Computed values

Crystal  Space group  Case  Functional  V_atom (PBE) [Å³/atom]  ΔEf (PBE) [eV atom⁻¹]
Ni3CdInS2  R-3m  compare: mixture  DFT-PBE  16.65  -0.389
orthorhombic Mo2BC  Cmcm, No. 63  compare: mixture  DFT-PBE  10.42  -0.269
NiAs-type IrSb  -  compare: mixture  DFT-PBE  20.01  -0.163
tetragonal Ti3O4  I4/mmm, No. 139  compare: mixture  DFT-PBE  10.09  -2.764